chromium(III) sulfide (Cr₂S₃) (R-3c) by r2SCAN => V/N 17.1 Å³ per atom